the gas-phase dissociative ionization e⁻ + CuFCl → CuF⁺ + Cl + 2 e⁻
functional: PBE0-D3(BJ)//ωB97X-D3(BJ)
remark: not checked against measurements
thermochemical threshold energy at 0 K: 13.29 eV

low-density amorphous structure of InGaZnO$_4$ at 5.24 grams per cubic centimetre, O atom (neighbours Ga at 1.84 Å (which has 3 O), Zn at 1.89 Å (4 O), Ga at 1.91 Å (4 O); 2.87 Å from the defect) at an O vacancy (charge +1; the missing O was bonded to 2 Ga and 1 Zn; nearest metals Ga at 1.6 Å, Ga at 1.8 Å, Zn at 2.0 Å, Zn at 3.1 Å and Ga at 3.7 Å)
functional: HSE06 on r2SCAN geometries
remark: not checked against measurements; a learned potential made the glass; this form is never the stable one in HSE06
isotropic ¹⁷O hyperfine coupling: -53.9 MHz
principal ¹⁷O hyperfine value (smallest in size): -42.1 MHz
principal ¹⁷O hyperfine value (middle in size): -42.7 MHz
principal ¹⁷O hyperfine value (largest in size): -76.9 MHz

bare Ru(0001), reaction Hf(NEtMe)4 → C12H31HfN4* + H* (by C-H scission; Hf(NEtMe)4 = tetrakis(ethylmethylamido)hafnium) at a full inhibitor layer of acetylacetone (enol) (bound by Hacac → C5H7O2* + ½ H2; 2.5 per nm²), 1.57 nm² cell
functional: rev-vdW-DF2//r2SCAN+rVV10
remark: not checked against measurements; a product has no bond to the surface, and might desorb; the inhibitors move aside, over an unknown barrier
reaction energy (from the separated reactants to the adsorbed products): 0.02 eV

the gas-phase dissociative ionization e⁻ + FeOCl → FeCl + O⁺ + 2 e⁻
functional: PBE0-D3(BJ)//ωB97X-D3(BJ)
remark: not checked against measurements; a ground state's spin is unsure
thermochemical threshold energy at 0 K: 18.27 eV

diamond cubic Si, Ta$_\text{i}$, energetically preferred configuration in each charge state
functional: DFT (r2SCAN)
relaxation volume (charge -1, Fermi level at the valence band top): 3.6 Å³
relaxation volume (charge -1, Fermi level at the conduction band bottom): 6.5 Å³
slope of the formation energy with tensile biaxial strain in the (001) plane (charge -1, Fermi level at the valence band top): -28 meV/%
slope of the formation energy with tensile strain under uniaxial stress along [110] (charge -1, Fermi level at the valence band top): -13 meV/%

trigonal Te, C$_\text{i}$
functional: hybrid DFT (HSE06)
remark: an unsure finite-size correction; a lower state may be missing; spin-orbit coupling matters here, and is left out; a charge may not be stable; this method missed its lab check
transition level above valence band (-1/-2): 0.65 eV
transition level below conduction band (-1/-2): 0.07 eV

4H-SiC, Zr$_\text{C}$, 2a site, CN = 4 (Si), d$_{avg}$ = 1.89 Å
functional: hybrid DFT (HSE06)
distance from the Zr atom to its nearest neighbour, C (charge +1): 2.31 Å
displacement of the Zr atom from the lattice site (charge +1): 0.97 Å
distance from the Zr atom to its nearest neighbour, Si (charge 0): 2.31 Å
displacement of the Zr atom from the lattice site (charge 0): 0.99 Å
distance from the Zr atom to its nearest neighbour, C (charge -1): 2.30 Å
displacement of the Zr atom from the lattice site (charge -1): 0.97 Å

encounter complex in the gas-phase protolytic reaction of BCl$_3$ with HCOOH yielding BCl$_2$OCHO and HCl, S = 0
functional: ωB97X-D3(BJ)
H-Cl distance (bond that the reaction forms): 2.05 Å
H-Cl Mayer bond order (bond that the reaction forms): 0.17

gaseous BHMe, name: hydrido(methyl)boron
functional: binary-encounter-Bethe (BEB) theory on Hartree-Fock orbitals with an ωB97M-V threshold
remark: not checked against measurements
peak total electron-impact ionization cross section: 5.60 Å²
electron energy at the peak of the ionization cross section: 68 eV

Ti adatom on freestanding pristine 1H-MoS$_2$ monolayer, biaxially stretched by 6%, as adsorbed
functional: r2SCAN+rVV10
Bader charge of Ti: 1.34 e
shortest Ti-S distance: 2.42 Å
shortest Ti-Mo distance: 2.90 Å

free-standing (011) slab of polar orthorhombic (Pca21) ZrO$_2$ with 8 cation layers, polarization along c, HF adsorbed on both sides, 1 per side per 38 Å² surface cell
functional: r2SCAN+rVV10
remark: not checked against measurements; it may have no barrier to the lower form; only metastable
mean cation Bader charge in cation layer 7 (counted from the polarization's positive face): 2.67 e
mean cation Bader charge in cation layer 8 (counted from the polarization's positive face): 2.68 e

chlorine substituting for oxygen in amorphous indium gallium zinc oxide (In:Ga:Zn = 2:1:1), at an O site with original In–O bond lengths of 2.10, 2.17, 2.19 and 2.38 Å
functional: DD-PBE0
remark: a learned potential made the glass; not checked against measurements; one site in one model
transition level below conduction band (+1/-1): 0.21 eV

AlHBr adsorbed on Mo(110)
functional: rev-vdW-DF2
remark: a bond is so stretched that an adsorbate may be little more than its pieces; some starts fell apart, so it may be short-lived
net Bader charge on the adsorbate: -0.10 e
work function change on adsorption (one adsorbate per 1.12 nm²): -0.02 eV
highest harmonic wavenumber of the adsorbate: 1848 cm-1

alpha-ZrSi [Pnma], r2SCAN structure, axes b < c < a
functional: hybrid DFT (HSE06)
product ρλ of resistivity and mean free path (constant mean free path, along a): 33.1 ×10⁻¹⁶ Ω m²
product ρλ of resistivity and mean free path (constant mean free path, along b): 31.6 ×10⁻¹⁶ Ω m²
product ρλ of resistivity and mean free path (constant mean free path, along c): 34.0 ×10⁻¹⁶ Ω m²
product ρλ of resistivity and mean free path (constant mean free path, from the conductivity's mean over directions): 32.9 ×10⁻¹⁶ Ω m²

monoclinic (P21/c) ZrO2 with Ce on 6.25% of the cation sites, clamped to the polar phase's (001) plane at +2% biaxial strain, in its own lowest orientation, one quasi-random Zr30Ce2O64 cell
functional: HSE06 on r2SCAN+rVV10 geometries
remark: not checked against measurements
calculated band gap (counting any defect levels): 4.09 eV

WGe$_2$ [Pnma], DFT-r2SCAN optimised structure, b$_0$ < a$_0$ < c$_0$
functional: r2SCAN + Boltzmann transport with a constant mean free path
remark: this method missed its lab check; a component's sign depends on the scattering that is assumed; the bands' parts of the mean Hall coefficient nearly cancel, so unequal scattering could change even its sign
ordinary weak-field Hall coefficient at 295 K (negative if electron-like) (field along a): 20.3 ×10⁻¹⁰ m³/C
ordinary weak-field Hall coefficient at 295 K (negative if electron-like) (field along b): -43.1 ×10⁻¹⁰ m³/C
ordinary weak-field Hall coefficient at 295 K (negative if electron-like) (field along c): -1.62 ×10⁻¹⁰ m³/C
ordinary weak-field Hall coefficient at 295 K (negative if electron-like) (averaged over directions): -8.14 ×10⁻¹⁰ m³/C